{"compound": "tetragonal Ba3HfGeO7", "space_group": "#107", "method": "HSE06", "calculated smallest direct gap [eV]": 4.325}
{"compound": "bismuthinite (Bi2S3)", "space_group": "Pnma", "system": "at 4 GPa", "method": "B3PW91", "calculated smallest direct gap [eV]": 2.206, "experimental value": "Bi2S3 (Pnma): smallest direct gap 1.7 eV (electrodeposited film)"}
{"compound": "tetragonal CsNa2SbSe4", "space_group": "#121", "system": "+1.6% uniaxial strain along [100], other dimensions held", "method": "r²SCAN", "calculated smallest direct gap [eV]": 1.970}
{"compound": "rhombohedral Pb2CdSnTe4", "space_group": "#160", "system": "at 0.5 GPa", "method": "r²SCAN", "calculated smallest direct gap [eV]": 0.841}